First-principles data

Formula  Case  Functional  Remark  Result
SiO2(101) (α-cristobalite) with 4.9 F nm⁻²  etch step (*O)2SiF2 + HF(g) + H2O(g) → (*O)SiF3 + *OH + H2O(g) (HF breaking the Si-O back bond, with H2O as the proton's relay; once the site has reacted with 1 HF), surface area of 1.63 nm² per cell  RPBE//r2SCAN+rVV10  r2SCAN+rVV10 missed its lab check on barriers  activation barrier (from the adsorbed state) 0.97 eV; transition-state energy (relative to the separated reactants) 0.66 eV; reverse barrier (from the adsorbed products) 0.69 eV
clean (111) surface of Cu2O  ligand transfer O* + Hacac → O-H* + acac*, which hands acac to a top Cu atom (originally bonded to 1 O), surface area of 1.24 nm² per cell  RPBE//r2SCAN+rVV10  not checked against measurements  activation barrier (from the adsorbed state) 0.09 eV; transition-state energy (relative to the separated reactants) -0.33 eV; reverse barrier -0.01 eV
H-covered Ge(001)-2×1, strained by −1.5% in its plane  reaction H* + H* → H2(g) (recombinative desorption) at the two atoms of one dimer (Ge-H and Ge-H), 2.48 nm² cell  r2SCAN+rVV10  this method missed its lab check on barriers  activation barrier 2.19 eV; reverse barrier (from the adsorbed products) 0.84 eV
clean Si0.5Ge0.5(001)-(2×1) surface  reaction PH3(g) → PH2* + H* (dissociative adsorption) at the two atoms of one dimer (bare Si and bare Si), A = 2.46 nm² per surface cell  r2SCAN+rVV10  this method missed its lab check on barriers; one random arrangement of the alloy  activation barrier (from the adsorbed state) 0.84 eV; transition-state energy (relative to the separated reactants) -0.53 eV; reverse barrier 1.79 eV
bare TiN(100) slab  reaction Mo(NMe2)4 → C8H23MoN4* + H* (by C-H scission, on the surface's metal atoms; Mo(NMe2)4 = tetrakis(dimethylamido)molybdenum) at a full inhibitor layer of aniline (bound by aniline → C6H6N* + ½ H2; 4.5 per nm²), A = 1.78 nm² per cell  rev-vdW-DF2//r2SCAN+rVV10  not checked against measurements; from a constrained structure, not a true saddle; its electronic state is in doubt; the inhibitors move aside, over an unknown barrier  activation barrier (from the adsorbed state) 4.50 eV
clean (111) facet of Cu  reaction Si(nBu)(OH)3 → C4H11O3Si* + H* (by O-H scission; Si(nBu)(OH)3 = butyltrihydroxysilane), A = 0.88 nm² per cell  optB88-vdW//r2SCAN+rVV10  r2SCAN+rVV10 missed its lab check on barriers; crowded by its periodic images  activation barrier (from the adsorbed state) 1.03 eV; transition-state energy (relative to the separated reactants) 0.03 eV
AlN(0001) with 0.75 ML NH2 + 0.25 ML NH3 on the surface Al atoms  reaction N-H* + HfCp(NMe2)3 → N-Hf(C5H5)(NMe2)2* + HNMe2 (HfCp(NMe2)3 = (cyclopentadienyl)tris(dimethylamido)hafnium), A = 1.00 nm² per cell  rev-vdW-DF2//r2SCAN+rVV10  r2SCAN+rVV10 missed its lab check on barriers; the polar slab has an unscreened field; the product isn't quite the equation's  activation barrier (from the adsorbed state) 2.21 eV; transition-state energy (relative to the separated reactants) 1.54 eV
clean (110) facet of Mo  reaction SiMe3(NEt2) → C7H18NSi* + H* (by C-H scission; SiMe3(NEt2) = (diethylamino)trimethylsilane), A = 1.12 nm² per cell  r2SCAN+rVV10  this method missed its lab check on barriers  activation barrier (from the adsorbed state) 0.43 eV; transition-state energy (relative to the separated reactants) -0.74 eV
amorphous InGaZnO4 with 6.9 OH per nm²  reaction O-H* + O-SiH2(NHtBu)* → (O)2SiH2* + tBuNH2 (later ligand exchange; following O-H* + SiH2(NHtBu)2 → O-SiH2(NHtBu)* + tBuNH2; the grafted Si is bonded to one O of the surface), 1.16 nm² cell  RPBE//r2SCAN+rVV10  r2SCAN+rVV10 missed its lab check on barriers; may be largely strain; one patch of a glass that a learned potential made; the saddle covers only part of the step  activation barrier 0.58 eV; reverse barrier (from the adsorbed products) -0.04 eV
amorphous phase of MgSiO3  reaction Mg-O + HF → Mg-F + H-O of one molecule with one Mg-O bond, at one 2.02 Å bond picked for a low product, with the attacked Mg bonded to 5 O, and the leaving O to 1 Si and 2 Mg at angles of 91° and 137° to the bond  PBE0-D3(BJ) on r2SCAN+rVV10 geometries  barely checked against measurements; a learned potential made the glass; other bonds change too; probably about 0.2 eV too low, to judge by coupled cluster on molecules; the search is unsure in glasses with a metal; a higher saddle may lie on the way  activation barrier (from the molecule's lowest state beside the bond) 1.10 eV
otherwise Cl-covered Si(001)-(2×1) with SB steps (rebonded)  reaction H* + H* → H2(g) (recombinative desorption) at two neighbouring rebonded atoms at a step's foot (Si-H and Si-H), A = 4.73 nm² per surface cell  r2SCAN+rVV10  this method missed its lab check on barriers  activation barrier 2.35 eV; reverse barrier (from the adsorbed products) 0.05 eV; overall barrier (largest rise from any state to a later one, desorption included) 2.35 eV
otherwise clean 2×1-reconstructed Si(001) with one Ga atom at the closest like top site that shares no bond with the site  reaction Cl* + H* → HCl(g) (recombinative desorption) at the two atoms of one dimer (Si-Cl and Si-H), A = 2.36 nm² per surface cell  HSE06-D3(BJ)//r2SCAN+rVV10  r2SCAN+rVV10 missed its lab check on barriers; a lower path may exist; no saddle was found  activation barrier 2.88 eV